formula & symmetry & system & method & remark & result \\
\hline
O-site F in amorphous In-Ga mixed oxide ([In]:[Ga] = 1:1) & - & on an O site originally bonded to Ga (1.82 Å), In (2.03 Å), Ga (2.11 Å) & DD-PBE0 & a learned potential made the glass; not checked against measurements; one site in one model & Fermi level, counted upwards from the conduction band minimum, at which the ion takes two electrons and parts into a neutral O vacancy and a distant ion (charge +1) 0.04 eV \\
amorphous phase of In-Ga-Zn-O with 2:1:1 cation stoichiometry & - & O atom (bonded to 1 In, 1 Ga and 1 Zn; 2.47 Å from the defect) at an O vacancy with one H 2.9 Å away (charge -1; as H on metal; the missing O was bonded to 2 In, 1 Ga and 1 Zn; the metals nearest to the vacant site are Ga at 1.6 Å, In at 1.9 Å, Zn at 2.3 Å, In at 2.3 Å and Zn at 3.0 Å) & LAK on r²SCAN geometries & such values missed their lab check; a learned potential made the glass; it may ionize in a larger cell; metals trap two of the electrons, and in HSE06 such forms are almost never as stable as charge +1 & NQCC C_Q for ¹⁷O 5.41 MHz \\
TiSi2 & Cmcm & free-standing 1.78 nm thick (001) film, 10 atomic layers & RPBE on rescaled r²SCAN geometries & this method missed its lab check on elements' work functions & Φ 4.31 eV \\
SiH$_3$CH$_3$* dissociation to CH$_3$* and SiH$_3$* on Co–Si-terminated CoSi(100) with an adlayer of 20.5 Co atoms nm⁻² & - & simulation cell of 1.17 nm² in the surface plane & harmonic transition-state theory on RPBE//rev-vdW-DF2 & a pose with a barely broken bond is lower; an adsorbed state may be short-lived; it may split as it lands; the path may rise further; only an estimate, as no saddle converged; further bonds break past the saddle & lg(k$_{fwd}$/s⁻¹) at 200 °C 8.5; lg(k$_{fwd}$/s⁻¹) at 300 °C 9.2; lg(k$_{fwd}$/s⁻¹) at 400 °C 9.6 \\